Calculated properties

Formula, Case, Functional, Remark, Result
"Si(OEt)4 adsorbed on GaN(0001), with NH2 on three in four of the top Ga atoms and NH3 on the rest", "adsorbed without dissociation, 0.95/nm²", r²SCAN+rVV10, the slab has an unscreened polarization field, shortest nonbonded O···H distance between adsorbate O and surface H 2.51 angstrom
H-capped diamond(111) (one H on every first-layer C) with adsorbed O2, "adsorbed without dissociation, 1.14/nm²", r²SCAN+rVV10, "the gap nearly closes, so it's sensitive to the cell and method", shortest nonbonded O···H distance between adsorbate O and surface H 2.85 angstrom; largest adsorption-induced change in O-O bond length 0.003 angstrom